According to r2SCAN meta-GGA, an O atom (bonded to 1 In, 1 Ga and 2 Zn; to 1 In, 1 Ga and 1 Zn without the defect; 2.62 Å from the defect) at interstitial H (charge -1; as H on metal; nearest metals Ga at 1.5 Å, Zn at 2.3 Å, Ga at 2.5 Å, Ga at 2.9 Å and Zn at 3.0 Å) in amorphous InGaZnO4 (remark: such values missed their lab check; a learned potential made the glass; the structure isn't a minimum in HSE06; usually not the lowest form at this charge) has a C_Q (e²qQ/h) of ¹⁷O of 1.86 MHz and a quadrupole asymmetry parameter η of 0.42.